Calculated properties

MoO2Cl2 adsorbed on amorphous WO3 with 4.1 × 10¹⁴ OH/cm² (model of W native oxide) (surface cell area 1.46 nm², p = 10 Pa) was studied in transition-state theory on r2SCAN+rVV10 (remark: not checked against measurements; one patch of a glass that a learned potential made), where its log10 of the equilibrium fractional coverage by the intact molecule at 250 °C, ignoring reactions equals -6.5. HfCl4 adsorbed on a full inhibitor layer of 3-hexyne (bound by hexyne → C6H9* + ½ H2; 3.4 per nm²) on bare W(110) (1.48 nm² cell, gas at 10 Pa) was studied in transition-state theory on rev-vdW-DF2//r2SCAN+rVV10 (remark: not checked against measurements; with estimated vibrations), where its log10 of the equilibrium fractional coverage by the intact molecule at 250 °C, ignoring reactions equals -9.6. Within transition-state theory on ωB97M-V//r2SCAN+rVV10, bis(cyclopentadienyl)dimethylhafnium adsorbed on AlN(0001) with 75% of the surface Al atoms bearing NH2 and 25% bearing NH3 (surface cell area 1.00 nm², p = 10 Pa) (remark: not checked against measurements; the polar slab has an unscreened field) is found to have a log10 of the equilibrium fractional coverage by the intact molecule at 250 °C, ignoring reactions of -6.5. Within transition-state theory on ωB97M-V//r2SCAN+rVV10, MoO2Cl2 adsorbed on a full inhibitor layer of CF3C2H4SH (bound by CF3C2H4SH + NH2* → C3H4SF3* + NH3; 3.4 per nm²) on amorphous Si3N4 surface with 4.3 NH2 nm⁻² and 4.3 NH nm⁻² (surface cell area 1.16 nm², p = 10 Pa) (remark: not checked against measurements; one patch of a glass that a learned potential made; the slab has a lower form; with estimated vibrations) is found to have a log10 of the equilibrium fractional coverage by the intact molecule at 400 °C, ignoring reactions of -9.1. Within transition-state theory on HSE06-D3(BJ)//r2SCAN+rVV10, methoxo(methyl)bis(methylcyclopentadienyl)hafnium adsorbed on methylated a-SiO2 (SiOCH model) with 2.8 Si-CH3 and 1.4 OH per nm² (surface cell area 1.45 nm², p = 10 Pa) (remark: not checked against measurements; one patch of a glass that a learned potential made; the slab may have a lower form) is found to have a log10 of the equilibrium fractional coverage by the intact molecule at 250 °C, ignoring reactions of -5.7. Within transition-state theory on optB88-vdW//r2SCAN+rVV10, HfCl4 adsorbed on a full inhibitor layer of (dimethylamino)dimethyl(octyl)silane (bound by SiMe2(nOct)(NMe2) → SiC12H28N* + ½ H2; 1.3 per nm²) on clean Cu(111) (surface cell area 1.48 nm², p = 10 Pa) (remark: not checked against measurements; with estimated vibrations) is found to have a log10 of the equilibrium fractional coverage by the intact molecule at 250 °C, ignoring reactions of -8.1. Within transition-state theory on r2SCAN+rVV10, Hf(NO3)4 adsorbed on a full inhibitor layer of butanethiol (bound by BuSH → C4H9S* + ½ H2; 5.7 per nm²), less one molecule per cell, on bare Ru(0001) (1.57 nm² cell, gas at 10 Pa) (remark: not checked against measurements; the adsorbed precursor is ionized, so this holds only at about one per cell; with estimated vibrations) is found to have a log10 of the equilibrium fractional coverage by the intact molecule at 250 °C, ignoring reactions of -4.7. MoO2Cl2 adsorbed on a full inhibitor layer of acetic acid (bound by AcOH + OH* → C2H3O2* + H2O; 3.9 per nm²) on amorphous Ta2O5 with 4.7 OH per nm² (1.27 nm² cell, gas at 10 Pa) was studied in transition-state theory on ωB97M-V//r2SCAN+rVV10 (remark: not checked against measurements; one patch of a glass that a learned potential made; the slab has a lower form; with estimated vibrations), where its log10 of the equilibrium fractional coverage by the intact molecule at 400 °C, ignoring reactions equals -4.2. Within transition-state theory on HSE06-D3(BJ)//r2SCAN+rVV10, dimethylbis(methylcyclopentadienyl)hafnium adsorbed on a full inhibitor layer of bis(dimethylamino)dimethylsilane (bound by SiMe2(NMe2)2 + H* → SiC4H12N* + C2H7N; 1.7 per nm²) on amorphous HfO2 with 6.7 OH per nm² (1.19 nm² cell, gas at 10 Pa) (remark: not checked against measurements; crowded by its periodic images; one patch of a glass that a learned potential made; with estimated vibrations) is found to have a log10 of the equilibrium fractional coverage by the intact molecule at 250 °C, ignoring reactions of -7.5. (dimethylamino)trimethylsilane adsorbed on disordered RuO2 layer on Ru(0001), with 3.8 OH per nm² (a model of ruthenium's native oxide) (1.57 nm² cell, gas at 10 Pa) was studied in transition-state theory on rev-vdW-DF2//r2SCAN+rVV10 (remark: not checked against measurements; includes a change of the surface's moments; includes a rearrangement of the surface; its electronic state is in doubt; one patch of a glass that a learned potential made), where its log10 of the equilibrium fractional coverage by the intact molecule at 250 °C, ignoring reactions equals -4.3. Within transition-state theory on optB88-vdW//r2SCAN+rVV10, MoO2Cl2 adsorbed on a full inhibitor layer of butyltrihydroxysilane (bound by Si(nBu)(OH)3 + OH* → SiC4H11O3* + H2O; 3.6 per nm²) on OH-terminated amorphous Al2O3 (7.2 OH nm⁻²) (surface cell area 1.11 nm², p = 10 Pa) (remark: not checked against measurements; one patch of a glass that a learned potential made; the slab has a lower form; with estimated vibrations) is found to have a log10 of the equilibrium fractional coverage by the intact molecule at 400 °C, ignoring reactions of -7.9. H2O adsorbed on a full inhibitor layer of acetylacetone (enol) (bound by Hacac + OH* → C5H7O2* + H2O; 2.0 per nm²) on OH-terminated amorphous TiO2 (4.1 OH nm⁻²) (surface cell area 1.46 nm², p = 10 Pa) was studied in transition-state theory on HSE06-D3(BJ)//r2SCAN+rVV10 (remark: r2SCAN+rVV10 missed its lab check on layers' densities and losses; one patch of a glass that a learned potential made), where its log10 of the equilibrium fractional coverage by the intact molecule at 250 °C, ignoring reactions equals -5.7. RuO4 adsorbed on a full inhibitor layer of CF3COOH (bound by CF3COOH → C2O2F3* + ½ H2; 5.6 per nm²) on TiN(100) (clean surface) (surface cell area 1.78 nm², p = 10 Pa) was studied in transition-state theory on optB88-vdW//r2SCAN+rVV10 (remark: not checked against measurements; its electronic state is in doubt; with estimated vibrations), where its log10 of the equilibrium fractional coverage by the intact molecule at 250 °C, ignoring reactions equals -9.3. Within transition-state theory on r2SCAN+rVV10, MoCl5 adsorbed on a full inhibitor layer of aniline (bound by aniline → C6H6N* + ½ H2; 2.6 per nm²), less one molecule per cell, on clean Mo(110) (surface cell area 1.54 nm², p = 10 Pa) (remark: not checked against measurements; with estimated vibrations) is found to have a log10 of the equilibrium fractional coverage by the intact molecule at 400 °C, ignoring reactions of 0.0. Within transition-state theory on r2SCAN+rVV10, GeH4 adsorbed on Si(110), with one H on each top Si atom (1.25 nm² cell, gas at 10 Pa) (remark: not checked against measurements) is found to have a log10 of the equilibrium fractional coverage by the intact molecule at 250 °C, ignoring reactions of -8.8. Within transition-state theory on HSE06-D3(BJ)//r2SCAN+rVV10, MoCl5 adsorbed on hydroxylated monoclinic ZrO2(-111), with 4.5 bridging OH per nm² (1.33 nm² cell, gas at 10 Pa) (remark: not checked against measurements; includes a rearrangement of the surface) is found to have a log10 of the equilibrium fractional coverage by the intact molecule at 250 °C, ignoring reactions of 0.0.